| Formula | Space group | System | Functional | Distance from Mg to its nearest atom (in the bulk) [Å] | Löwdin charge of Mg (in the bulk) [e] |
|---|---|---|---|---|---|
| rhodium | Fm3̄m | substitutional Mg on the Rh site at the 1/2⟨110⟩ edge dislocation, b = 1/2⟨110⟩, line direction ⟨112⟩, slip plane (111), defect spacing of 9.3 Å along the line | PBEsol | 2.69 | 1.16 |